First-principles data

With DFT-PBE, we obtain for cubic Y$_4$PSe$_3$ (space group Pm$\bar{3}$m, #221) (on the lattice of Y4PTe3) (remark: doubtful) a D(E) averaged from about 0.2 eV below to about 0.2 eV above E$_F$ of 0.575 states/eV per atom.
Calculations on tetragonal ordered Ge$_{0.2}$Si$_{0.8}$C (space group I$\bar{4}$, #82) with PBE+D3(BJ) yield a calculated direct gap E$_g$,dir of 2.078 eV.